crystal & symmetry & system & functional & result \\
\hline
SrLi2Ni & Cmcm & same cell size and shape as SrLi2Pd & PET-OMat-S (machine-learned potential) & shear modulus (Hill average) 14.79 GPa; Young's modulus (Hill average) 35.32 GPa; Poisson's ratio (Hill average) 0.194; longitudinal speed of sound in a polycrystal 3.742 km/s; transverse speed of sound in a polycrystal 2.307 km/s; elastic Debye temperature 263.0 K \\
Y3FeGa5 & P-62m & - & PBEsol & shear modulus (Hill average) 55.01 GPa; Young's modulus (Hill average) 136.4 GPa; elastic constant C11 139.1 GPa; elastic constant C12 36.32 GPa; elastic constant C13 74.38 GPa; elastic constant C33 150.8 GPa \\
Rb2PdH6 & Fm-3m & - & SOGGA & shear modulus (Hill average) 7.36 GPa; Young's modulus (Hill average) 19.01 GPa; elastic constant C11 24.82 GPa; elastic constant C12 10.45 GPa; elastic constant C44 7.47 GPa \\
CrP2 & P-6m2 & - & SevenNet-l3i5 (machine-learned potential) & shear modulus (Hill average) 38.75 GPa; Young's modulus (Hill average) 108.0 GPa; elastic constant C11 157.3 GPa; elastic constant C12 136.4 GPa; elastic constant C13 153.0 GPa; elastic constant C33 531.0 GPa \\
Ti2FeNi9 & P4/mmm & - & EAM (force field) & shear modulus (Hill average) 62.87 GPa; Young's modulus (Hill average) 165.3 GPa; elastic constant C11 197.9 GPa; elastic constant C12 122.1 GPa; elastic constant C13 129.1 GPa; elastic constant C33 183.0 GPa \\
NaNCO & Cmcm & same cell size and shape as AgNCO & rVV10 & shear modulus (Hill average) 12.61 GPa; Young's modulus (Hill average) 31.21 GPa; Poisson's ratio (Hill average) 0.238 \\
Ca4Se3 & R-3m & - & PET-OMat-S (machine-learned potential) & shear modulus (Hill average) 21.16 GPa; Young's modulus (Hill average) 52.57 GPa; Poisson's ratio (Hill average) 0.242; longitudinal speed of sound in a polycrystal 4.406 km/s; transverse speed of sound in a polycrystal 2.570 km/s; elastic Debye temperature 275.0 K \\
MnBeZn2S4 & I-42m & - & PET-OMat-S (machine-learned potential) & shear modulus (Hill average) 33.01 GPa; Young's modulus (Hill average) 85.71 GPa; elastic constant C11 101.7 GPa; elastic constant C12 57.95 GPa; elastic constant C13 55.99 GPa; elastic constant C33 94.41 GPa \\